Relaxed structures from a DFT study of NH2 adsorbed on Ru/Si-terminated CsCl-type RuSi(110) precovered with 14.4 Si per nm²

They can include metastable forms and reference structures, such as a clean host or a free molecule. Learned potentials proposed many of the starting structures, and made any amorphous part.

A slab (H2NRu32Si46), relaxed in rev-vdW-DF2 with the first 32 atoms held:
81
Lattice="10.1525 0 0 -3.3842 9.5719 0 0 0 25" pbc="T T F"
Ru 0.846 1.196 6
Si 3.384 1.196 6
Ru 5.922 1.196 6
Si 8.46 1.196 6
Si 0 3.59 6
Ru 2.538 3.59 6
Si 5.076 3.59 6
Ru 7.614 3.59 6
Ru -0.846 5.982 6
Si 1.692 5.982 6
Ru 4.23 5.982 6
Si 6.768 5.982 6
Si -1.692 8.375 6
Ru 0.846 8.375 6
Si 3.384 8.375 6
Ru 5.922 8.375 6
Si 0 0 8.072
Ru 2.538 0 8.072
Si 5.076 0 8.072
Ru 7.614 0 8.072
Ru -0.846 2.393 8.072
Si 1.692 2.393 8.072
Ru 4.23 2.393 8.072
Si 6.768 2.393 8.072
Si -1.692 4.786 8.072
Ru 0.846 4.786 8.072
Si 3.384 4.786 8.072
Ru 5.922 4.786 8.072
Ru -2.538 7.179 8.072
Si 0 7.179 8.072
Ru 2.538 7.179 8.072
Si 5.076 7.179 8.072
Ru 0.849 1.198 10.149
Si 3.41 1.228 10.112
Ru 2.535 3.589 10.136
Ru 7.601 3.589 10.133
Si 1.656 5.95 10.143
Si -1.668 8.409 10.134
Ru 0.845 8.369 10.118
Ru 5.934 8.376 10.123
Si 8.427 1.144 10.17
Ru 5.901 1.203 10.174
Si -0.031 3.54 10.16
Si 5.098 3.623 10.15
Ru -0.857 5.973 10.168
Ru 4.241 5.977 10.159
Si 6.801 6.022 10.179
Si 3.37 8.331 10.15
Si 3.311 4.827 12.139
Si 0.043 0.058 12.223
Ru 2.67 0.156 12.189
Ru 9.141 2.256 12.216
Si 1.709 2.362 12.197
Si 6.71 2.459 12.161
Ru 0.752 4.59 12.234
Si -1.673 4.742 12.189
Ru 2.375 7.038 12.216
Si -0.03 7.211 12.169
Si 5.115 7.151 12.169
Ru -2.451 7.392 12.249
Ru 4.17 9.366 12.209
Si 1.755 9.503 12.168
Ru 4.26 2.607 12.277
Ru 6.043 4.908 12.28
Si 4.181 1.061 14.208
Si 7.545 5.968 14.342
Si 6.424 0.249 14.437
Si 7.77 2.154 14.407
Si 0.947 3.325 14.407
Si 4.07 3.917 14.352
Si 3.32 6.257 14.392
Si -0.189 1.316 14.492
Si -0.345 5.224 14.45
Si 1.08 7.085 14.482
Si 4.674 8.164 14.47
Si -0.633 8.81 14.499
Si 7.146 8.348 14.561
Si 6.355 4.054 14.732
N 2.551 3.43 15.469
H 2.704 2.501 15.9
H 2.433 4.128 16.219

A slab (H2NRu32Si46), relaxed in rev-vdW-DF2 with the first 32 atoms held:
81
Lattice="10.1525 0 0 -3.3842 9.5719 0 0 0 25" pbc="T T F"
Ru 0.846 1.196 6
Si 3.384 1.196 6
Ru 5.922 1.196 6
Si 8.46 1.196 6
Si 0 3.59 6
Ru 2.538 3.59 6
Si 5.076 3.59 6
Ru 7.614 3.59 6
Ru -0.846 5.982 6
Si 1.692 5.982 6
Ru 4.23 5.982 6
Si 6.768 5.982 6
Si -1.692 8.375 6
Ru 0.846 8.375 6
Si 3.384 8.375 6
Ru 5.922 8.375 6
Si 0 0 8.072
Ru 2.538 0 8.072
Si 5.076 0 8.072
Ru 7.614 0 8.072
Ru -0.846 2.393 8.072
Si 1.692 2.393 8.072
Ru 4.23 2.393 8.072
Si 6.768 2.393 8.072
Si -1.692 4.786 8.072
Ru 0.846 4.786 8.072
Si 3.384 4.786 8.072
Ru 5.922 4.786 8.072
Ru -2.538 7.179 8.072
Si 0 7.179 8.072
Ru 2.538 7.179 8.072
Si 5.076 7.179 8.072
Ru 0.841 1.216 10.135
Ru 2.562 3.589 10.148
Ru 7.611 3.581 10.133
Ru 4.232 5.98 10.147
Si 6.793 6.016 10.126
Si -1.679 8.409 10.145
Ru 0.842 8.374 10.118
Ru 5.93 8.378 10.133
Si 8.428 1.149 10.166
Si 3.418 1.236 10.154
Ru 5.909 1.196 10.164
Si -0.02 3.544 10.16
Si 5.098 3.612 10.155
Si 1.659 5.932 10.165
Ru -0.861 5.979 10.164
Si 3.349 8.324 10.161
Si -0.062 7.229 12.135
Si 0.038 0.053 12.167
Ru 2.603 0.073 12.174
Ru 9.155 2.248 12.227
Si 1.73 2.341 12.176
Si 6.746 2.41 12.17
Ru 0.778 4.578 12.224
Si -1.649 4.746 12.177
Si 3.415 4.819 12.218
Ru 6.028 4.93 12.206
Ru 2.365 7.037 12.205
Si 5.058 7.147 12.18
Ru 4.134 9.382 12.217
Si 1.709 9.552 12.197
Ru 4.314 2.543 12.311
Ru -2.509 7.35 12.262
Si 7.442 5.84 14.246
Si 6.534 0.394 14.447
Si -0.157 1.339 14.43
Si 3.229 6.11 14.445
Si 1.011 6.851 14.393
Si 6.884 8.347 14.418
Si -0.278 8.818 14.405
Si 4.303 1.203 14.527
Si 7.845 2.328 14.47
Si 1.202 3.292 14.457
Si 6.056 3.962 14.473
Si -0.423 4.997 14.458
Si 4.495 8.083 14.499
Si 3.681 3.558 14.573
N -1.741 8.557 15.597
H -1.593 7.714 16.169
H -1.856 9.369 16.219

A slab (H2NRu32Si46), relaxed in rev-vdW-DF2 with the first 32 atoms held:
81
Lattice="10.1525 0 0 -3.3842 9.5719 0 0 0 25" pbc="T T F"
Ru 0.846 1.196 6
Si 3.384 1.196 6
Ru 5.922 1.196 6
Si 8.46 1.196 6
Si 0 3.59 6
Ru 2.538 3.59 6
Si 5.076 3.59 6
Ru 7.614 3.59 6
Ru -0.846 5.982 6
Si 1.692 5.982 6
Ru 4.23 5.982 6
Si 6.768 5.982 6
Si -1.692 8.375 6
Ru 0.846 8.375 6
Si 3.384 8.375 6
Ru 5.922 8.375 6
Si 0 0 8.072
Ru 2.538 0 8.072
Si 5.076 0 8.072
Ru 7.614 0 8.072
Ru -0.846 2.393 8.072
Si 1.692 2.393 8.072
Ru 4.23 2.393 8.072
Si 6.768 2.393 8.072
Si -1.692 4.786 8.072
Ru 0.846 4.786 8.072
Si 3.384 4.786 8.072
Ru 5.922 4.786 8.072
Ru -2.538 7.179 8.072
Si 0 7.179 8.072
Ru 2.538 7.179 8.072
Si 5.076 7.179 8.072
Ru 0.848 1.193 10.147
Si 3.41 1.229 10.126
Ru 2.545 3.592 10.134
Si 5.09 3.623 10.145
Ru 7.611 3.588 10.118
Ru 4.225 6.002 10.134
Ru 0.843 8.367 10.133
Ru 5.947 8.374 10.148
Si 8.428 1.146 10.166
Ru 5.907 1.193 10.164
Si -0.035 3.538 10.162
Si 1.659 5.934 10.166
Ru -0.859 5.981 10.164
Si 6.803 6.022 10.154
Si 3.364 8.33 10.159
Si -1.67 8.398 10.155
Si 6.707 2.443 12.136
Si 0.031 0.033 12.217
Ru 2.644 0.144 12.206
Ru 9.134 2.251 12.205
Si 1.673 2.36 12.18
Ru 0.75 4.595 12.219
Si -1.675 4.767 12.198
Si 3.422 4.838 12.165
Ru 5.987 4.859 12.172
Ru 2.388 7.034 12.227
Si 5.114 7.126 12.176
Si -0.022 7.196 12.172
Ru 4.163 9.362 12.223
Si 1.736 9.532 12.177
Ru 4.259 2.564 12.262
Ru -2.455 7.328 12.311
Si 4.061 1.057 14.245
Si -0.153 1.329 14.443
Si 7.781 2.07 14.395
Si 3.504 3.566 14.419
Si 6.494 4.038 14.405
Si -0.231 5.186 14.448
Si 3.23 6.126 14.428
Si 6.35 0.213 14.457
Si 1.115 3.302 14.501
Si 7.691 5.995 14.533
Si 1.081 7.119 14.471
Si 4.589 8.079 14.458
Si -0.708 8.752 14.476
Si 7.068 8.351 14.572
N 5.03 3.772 15.598
H 5.18 2.927 16.168
H 4.918 4.583 16.223

A slab (H2NRu32Si46), relaxed in rev-vdW-DF2 with the first 32 atoms held:
81
Lattice="10.1525 0 0 -3.3842 9.5719 0 0 0 25" pbc="T T F"
Ru 0.846 1.196 6
Si 3.384 1.196 6
Ru 5.922 1.196 6
Si 8.46 1.196 6
Si 0 3.59 6
Ru 2.538 3.59 6
Si 5.076 3.59 6
Ru 7.614 3.59 6
Ru -0.846 5.982 6
Si 1.692 5.982 6
Ru 4.23 5.982 6
Si 6.768 5.982 6
Si -1.692 8.375 6
Ru 0.846 8.375 6
Si 3.384 8.375 6
Ru 5.922 8.375 6
Si 0 0 8.072
Ru 2.538 0 8.072
Si 5.076 0 8.072
Ru 7.614 0 8.072
Ru -0.846 2.393 8.072
Si 1.692 2.393 8.072
Ru 4.23 2.393 8.072
Si 6.768 2.393 8.072
Si -1.692 4.786 8.072
Ru 0.846 4.786 8.072
Si 3.384 4.786 8.072
Ru 5.922 4.786 8.072
Ru -2.538 7.179 8.072
Si 0 7.179 8.072
Ru 2.538 7.179 8.072
Si 5.076 7.179 8.072
Ru 0.878 1.191 10.128
Si 3.411 1.224 10.116
Si 8.439 1.152 10.141
Ru 7.591 3.593 10.123
Si 6.787 6.005 10.124
Si -1.687 8.396 10.13
Ru 0.835 8.369 10.121
Ru 5.905 1.197 10.156
Si -0.015 3.551 10.153
Ru 2.56 3.593 10.159
Si 5.099 3.607 10.154
Si 1.675 5.94 10.172
Ru -0.87 5.984 10.158
Ru 4.234 5.985 10.16
Si 3.36 8.331 10.173
Ru 5.929 8.38 10.155
Ru 9.194 2.281 12.122
Si -0.044 7.21 12.102
Si 0.025 0.044 12.225
Ru 2.621 0.146 12.199
Si 6.808 2.317 12.196
Si 1.724 2.382 12.176
Ru 0.756 4.636 12.212
Si 8.457 4.708 12.178
Ru 5.998 4.935 12.219
Ru 2.369 7.062 12.222
Si 5.098 7.164 12.183
Ru 4.131 9.434 12.22
Si 1.702 9.53 12.166
Ru 4.338 2.538 12.3
Si 3.4 4.809 12.255
Ru -2.478 7.335 12.291
Si 3.917 0.838 14.278
Si 5.866 3.585 14.276
Si 7.278 5.702 14.274
Si -0.897 8.399 14.319
Si 6.273 0.141 14.416
Si 9.571 1.224 14.388
Si 0.947 3.027 14.419
Si -0.55 4.83 14.429
Si 0.865 6.698 14.352
Si 4.362 7.898 14.412
Si 3.095 5.921 14.492
Si 6.855 8.217 14.54
Si 3.498 3.272 14.578
Si 7.448 2.021 15.216
N 7.548 2.401 16.898
H 6.896 3.02 17.371
H 8.135 1.878 17.542
